Simulation summary

Within HSE06 hybrid DFT, interstitial H next to interstitial O in InGaZnO4 (P2/m) (Ga and Zn ordered in rows, charge 0, spin 1/2, about C1 symmetry, nucleus: In with 6 O at 2.16 to 2.24 Å, 5.07 Å from the atom with the most spin) (remark: this charge is never the stable one; the isotropic part lacks core polarization) is found to have an isotropic part of the ¹¹⁵In hyperfine interaction of -5.50 MHz and an anisotropic ¹¹⁵In hyperfine interaction constant b (A∥ = a + 2b) of -0.10 MHz.

Within ωB97M-V without VV10//ωB97X-D3(BJ), gaseous GeEtCl2 (name: dichloro(ethyl)germanium) is found to have a permanent dipole moment of 2.98 D.

Within HSE06 hybrid DFT, S-decorated O vacancy near the interface of amorphous Al2O3 on amorphous InGa3Zn2O8 (0.3 Å into the amorphous InGa3Zn2O8 from interface 1) (remark: one site in one model) is found to have a net spin moment of the cell at charge +1 of 1 Bohr magnetons, a shortest bond length of the S atom, to Ga, charge state +1 of 2.341 Å, an IAO-based partial atomic charge on S at total charge +1 of -0.39 e and a Hirshfeld spin moment of the O atom carrying the most spin, charge state +1 of 0.43 Bohr magnetons.

Within transition-state theory on rev-vdW-DF2//r2SCAN+rVV10, isopropoxodimethylaluminium adsorbed on a full inhibitor layer of butanethiol (bound by BuSH → C4H9S* + ½ H2; 6.1 per nm²), less one molecule per cell, on bare copper(111) (1.48 nm² cell, gas at 10 Pa) (remark: not checked against measurements; the inhibitors move aside, over an unknown barrier; with estimated vibrations) is found to have a log10 of the equilibrium fractional coverage of the molecular (non-dissociated) precursor state at 250 °C, ignoring its reactions of -8.8.